CoPdNi2Si8 (space group Cm), -0.8% biaxial strain in the (010) plane
functional: r2SCAN meta-GGA
a-axis lattice constant: 12.68 Å
lattice constant b: 3.852 Å
c lattice constant: 6.644 Å
ρ: 5.264 g/cm³
average nearest-neighbor distance ⟨d_NN⟩: 2.308 Å
shortest center-to-vertex distance in the Si coordination polyhedron: 2.278 Å